Calculated properties

r2SCAN+rVV10 predicts that ScYNa2Te4 (space group P2/m, no. 10) has an Y 4d PDOS per atom integrated over occupied states of 1.9, a Sc 3d PDOS per atom integrated over occupied states of 1.6, an occupied Sc 3d band centre relative to the VBM of -2.10 eV, a Te 5s PDOS per atom integrated over occupied states of 1.8, an occupied Te 5s band centre relative to the VBM of -10.47 eV and a Te 5p PDOS per atom integrated over occupied states of 4.8.

DFT-r2SCAN predicts that ZnMg2Ca8 (space group C2/m, no. 12) has an electric field gradient Vzz at Mg of -0.48 ×10²¹ V/m², an asymmetry parameter η of the Mg EFG tensor of 0.69, a magnitude of e²qQ/h at the Mg site of 2.30 MHz, a highest NQR transition frequency for Mg of 0.641 MHz, an electric field gradient Vzz at Zn of 3.26 ×10²¹ V/m² and an asymmetry parameter η of the Zn EFG tensor of 0.73.

r2SCAN+U shifted to the HSE06 gap predicts that Ba2MgFe2B2P4O18 (space group P1) has a refractive index (589 nm, 48° from c) of 1.69, an index of refraction at 589 nm along a principal axis tilted 35° from b of 1.71 and a refractive index n at 32° from [100] (λ = 589 nm) of 1.71.

DFT-HSE06 predicts that C28H22Cl4N2Pt (space group P-1, no. 2) has a computed E_gap of 2.6 eV.